SnPtYLi (space group F-43m) by vdW-DF-cx -> cell volume per atom 18.7 A^3/atom